Calculated properties

At the rev-vdW-DF2 level, WSiO4 (I-4m2) (remark: doubtful: it includes the strain energy of another functional's geometry) shows a mixing enthalpy with respect to I41/amd WO2 and I41/amd SiO2 of 249.0 meV per atom.